K2GaI3 [Immm]; r2SCAN+rVV10 shifted to the HSE06 gap; refractive index at 589 nm for light polarized along a: 2.08; nb(589 nm): 2.16; refractive index along the c axis at 589 nm: 2.05